DFT results

Formula	Symmetry	System	Functional	Maximum principal value of the elastic dipole P_ij [eV]
molybdenum	Im-3m	C(i) defect, 108-site supercell	r2SCAN	27.2
elemental ruthenium	P63/mmc	C(i) defect, 96-site supercell	r2SCAN	17.9